nickel monosilicide in Pnma, missing Si atom; r²SCAN + transition-state theory with r²SCAN vibrations (remark: this method missed its lab check on diffusion in compounds); log10 D_d ∥ c (defect diffusivity in cm²/s, T = 300 °C): -14.3